When Co₇Sc₄Ge₆ (space group Im3̄m, cubic) is calculated with r²SCAN, the slope of ln(magnetic moment) vs. ln(volume) is 3.87 and the incompressibility K is 143 GPa. When Ca₅Si₂Bi (space group I4/mcm, tetragonal) is calculated with r²SCAN, the slope of ln(magnetic moment) vs. ln(volume) is -0.31 and the incompressibility K is 41.4 GPa. We ran r²SCAN on EuOs2P2 (space group I4/mmm) and found that its slope of ln(magnetic moment) vs. ln(volume) is 0.01 and its incompressibility K is 67.4 GPa. We ran r²SCAN on PdMgBa₆ (space group Amm2, orthorhombic) and found that its slope of ln(magnetic moment) vs. ln(volume) is 0.14 and its incompressibility K is 10.3 GPa. We ran r²SCAN on RhMn₂V (space group P4/mmm, tetragonal) and found that its slope of ln(magnetic moment) vs. ln(volume) is 0.75 and its incompressibility K is 147 GPa. We ran r²SCAN on La2Mg4CoCu (space group Amm2) and found that its slope of ln(magnetic moment) vs. ln(volume) is 3.85 and its incompressibility K is 46.2 GPa. When CoNi₃Ba₄S₈ (space group Amm2, orthorhombic) is calculated with r²SCAN, the slope of ln(magnetic moment) vs. ln(volume) is 1.45 and the incompressibility K is 49.9 GPa. When Mo₂NbSe₂S₄ (space group R3m, rhombohedral) is calculated with r2SCAN+rVV10, the slope of ln(magnetic moment) vs. ln(volume) is 0.99 and the incompressibility K is 39.9 GPa.